First-principles data

compound & space group & theory & formation energy per atom [eV/atom] \\
\hline
In$_2$Al$_2$Sb$_3$As & Cmm2 & PBE & -0.19 \\